* Rh2 Ti1 V3 (No. 99): PET-OMat-S (machine-learned potential) formation enthalpy -0.34 eV/atom
* B2 Ba2 Ca1 O6 (No. 12): LDA (remark: doubtful: it includes the strain energy of another functional's geometry) formation enthalpy -3.23 eV/atom
* GaAlB2Sb4 (Amm2): PBEsol formation enthalpy 0.29 eV/atom
* Br1 F1 O1 Sn2 (No. 67): SevenNet-l3i5 (machine-learned potential) formation enthalpy -1.48 eV/atom
* Au1 Ba1 Ga1 Zn2 (No. 44): PBEsol formation enthalpy -0.37 eV/atom
* Ni1 Si1 Ti1 (No. 189): LDA (remark: doubtful: it includes the strain energy of another functional's geometry) formation enthalpy -0.87 eV/atom
* Mo2 S3 Se3 Ti1 (No. 146): r2SCAN (remark: doubtful: it includes the strain energy of another functional's geometry) formation enthalpy -0.85 eV/atom
* Ba1 Ga1 Si1 Zn2 (No. 107): PET-OMat-S (machine-learned potential) formation enthalpy -0.32 eV/atom
* C2 Ta2 V1 (No. 166): PET-OMat-S (machine-learned potential) formation enthalpy -0.58 eV/atom
* ordered GeS0.5Se1.25Te0.25 (No. 156): LDA (remark: doubtful: it includes the strain energy of another functional's geometry) formation enthalpy -0.16 eV/atom
* Au1 S1 Te1 Y1 (No. 166): rVV10 formation enthalpy -1.12 eV/atom
* Cu3 Se3 Ta1 Te1 (No. 160): TM formation enthalpy -0.38 eV/atom
* YZrBi (I4/mmm): PET-OMAD-S (machine-learned potential) formation enthalpy -0.66 eV/atom
* As2 Cl2 Se1 Te1 (No. 2): r2SCAN+D3(BJ) formation enthalpy -0.39 eV/atom
* Cl6 Na2 Pb1 Sn1 (No. 146): r2SCAN formation enthalpy -1.58 eV/atom
* Ag2 Sr1 Y1 (No. 123): MS-B86bl formation enthalpy -0.31 eV/atom
* η-Ti3N2: HSE06 formation enthalpy -1.62 eV/atom
* InAl4PSb4 (R3m): HSE06 formation enthalpy -0.29 eV/atom
* ScInN2 (I41/amd): vdW-DF-cx (remark: doubtful: it includes the strain energy of another functional's geometry) formation enthalpy -1.15 eV/atom
* Ir1 Rb1 Se2 (No. 160): PBEsol formation enthalpy -0.61 eV/atom
* ordered BeSn0.5Si0.5As2 (No. 82): HSE06 formation enthalpy -0.27 eV/atom
* Cd1 Ge1 Na2 S1 Se3 (No. 8): LDA (remark: doubtful: it includes the strain energy of another functional's geometry) formation enthalpy -0.72 eV/atom
* Cu1 S3 Sr1 Y1 (No. 63): HSE06 formation enthalpy -1.91 eV/atom
* dicesium zinc tetrachloride (No. 139): BEEF-vdW formation enthalpy -1.77 eV/atom [measured: Cs2ZnCl4 (Pnma): formation enthalpy -1340.5 kJ/mol (298.2 K, solution calorimetry)]